DFT results

HSEsol gives HfZrPt2Se8 (C2/m, #12) (remark: doubtful: it includes the strain energy of another functional's geometry) a ΔE_mix vs. P2/m HfPtSe4 and P2/m ZrPtSe4 of 0.277 meV/atom.